{"formula": "cubic IrCd2", "sg": "Fm-3m, #225", "xc": "N12", "density of states within about 0.2 eV of the Fermi level [states/eV per atom]": 0.429, "mean Fermi velocity [10⁵ m/s]": 5.998, "shear modulus (Hill average) [GPa]": 26.25, "Young's modulus (Hill average) [GPa]": 72.39, "elastic constant C11 [GPa]": 132.6, "elastic constant C12 [GPa]": 83.17}